DFT results

With SCAN+rVV10, we obtain for the neutral platinum vacancy (10-fold site) in tetragonal YPt5As (P4/mmm) (periodic cell with 28 atoms) an electronic density of states near the Fermi level (within about 0.4 eV) of 0.281 states/eV per atom.
Calculations on mercury on the silver site in tetragonal AgCu2SbSe4 (I-42m) (1/4 substitution) with GGA-PBEsol yield an electronic density of states near the Fermi level (within about 0.4 eV) of 0.337 states/eV per atom.
Calculations on Pb substituting for Bi in RbLi2BiCl6 (R-3) (1 in 4) with LDA yield a total spin magnetic moment of the cell of 0.955 μB and a max. atomic spin moment ms of 0.183 μB.
Calculations on neutral hydrogen at an interstitial site in tetragonal Mg3Sc4Ru (P4/mmm) (periodic cell with 32 atoms) with BEEF-vdW yield an electronic density of states near the Fermi level (within about 0.4 eV) of 0.840 states/eV per atom.
With GGA-PBEsol, we obtain for hafnium on the vanadium site in cubic Nb2VMo (F-43m) (1/8 substitution) an energy of substitution of 0.36 eV.
Calculations on monoclinic Li3Tl2Br5 (C2/m) with GGA-PBEsol yield a transverse wave speed cT in a polycrystalline solid of 1.274 km/s and an elastic Debye temperature θD of 142.2 K.
With rVV10, we obtain for a 2D sheet of monoclinic NbSn2S4Se2 (C2/m) (1L) a cleavage energy of 0.38 J/m².
With PBEsol+DMFT, we obtain for tetragonal FeIn2S4 (I-42m) a largest persistent d-electron local moment in the paramagnet of 3.319 μB and a max. d-shell μ_inst of 3.398 μB.
Calculations on zinc on the aluminum site (site 1 of 3) in trigonal Ga3Al3P5Sb (P3m1) (1/9 substitution) with PET-OMat-S+D3(BJ) (machine-learned potential) yield an energy of substitution of 0.39 eV.
With BEEF-vdW, we obtain for mercury on the indium site in α′-Ag3In (1/8 substitution) an energy of substitution of 0.32 eV.
Calculations on tetragonal IrPdZnSn(100) (I-4m2) (film thickness 12.4 Å) with MS0 yield a theoretical band gap of 0.00 eV.
Calculations on orthorhombic NbPdSi(110) (Pnma) (film thickness 6.5 Å) with r²SCAN yield an electronic density of states near the Fermi level (within about 0.2 eV) of 0.660 states/eV per atom.
With LDA, we obtain for the neutral palladium vacancy (site 1 of 3) in rhombohedral Yb3Pd4 (R-3) (Pd-rich environment, 28 atoms per supercell) (remark: doubtful: it includes the strain energy of another functional's geometry) an E_form of 1.45 eV.
Calculations on the neutral phosphorus vacancy in monoclinic CaPt3P (Pm) (periodic cell with 30 atoms) with r²SCAN yield an electronic density of states near the Fermi level (within about 0.4 eV) of 0.325 states/eV per atom.
Calculations on La6Pt4NiAuIn6 (P-62m) with PET-OMat-S (machine-learned potential) yield an atomic volume of 24.3 Å³ per atom.
With vdW-DF2, we obtain for hexagonal Co3PdNi2(11-20) (P-6m2) (film thickness 6.3 Å) a total magnetic moment per atom of 1.18 Bohr magnetons per atom.
Calculations on a 2D sheet of RhSbS3 with r²SCAN yield an electron affinity (EA) of 4.77 eV.
Calculations on hexagonal Sc3Zr (P-6m2) with rev-vdW-DF2 yield a theoretical band gap of 0.00 eV.
With GGA-PBEsol, we obtain for the (11-20) surface of TaSnSe2 (P-6m2) (6.8 Å film) a surface formation energy of 0.94 J/m².
Calculations on the neutral germanium vacancy (site 2 of 3) in orthorhombic SrGe2 (Ge-rich environment, 24 atoms per supercell) with r²SCAN yield an E_form of 1.13 eV.
Calculations on tetragonal Ag2HgBr4(101) (I-42m) (film thickness 10.7 Å) with r²SCAN yield an electron affinity (EA) of 4.89 eV.
With r2SCAN+D3(BJ)-ATM, we obtain for hexagonal ordered V2In0.5Al0.5C(11-20) (P-6m2) (film thickness 7.3 Å) a vacuum work function of 3.87 eV.
With r²SCAN, we obtain for a substitutional nitrogen atom in simple hexagonal graphite (C) (1/36 substitution) a theoretical HOMO-LUMO energy gap ΔEHL of 0.000 eV.
Calculations on the neutral rhodium vacancy in tetragonal CaMnRhP2 (I-4m2) (periodic cell with 25 atoms) with r²SCAN yield an electronic density of states near the Fermi level (within about 0.4 eV) of 0.547 states/eV per atom.